First-principles data

| Formula | Symmetry | System | Theory | Remark | Result | lab value |
|---|---|---|---|---|---|---|
| rhombohedral WK3O3F3 | R3 | Cl_O defect, 1-in-9 replacement | r2SCAN+D3(BJ) | - | net spin moment of the cell 1 μB | - |
| orthorhombic RhTaP | Pnma | - | vdW-DF2 | - | theoretical band gap 0.00 eV | band gap 0 eV (C37 (Co2Si type), a metal, no gap) |
| monoclinic WPO4F | C2/c | - | rMS-RPBEl | doubtful: it includes the strain energy of another functional's geometry | formation energy -1.73 eV per atom | - |
| hexagonal CuRh3(11-20) | P-6m2 | d_slab = 8.0 Å | PBEsol | - | density of states within about 0.2 eV of the Fermi level 1.443 states/eV per atom | - |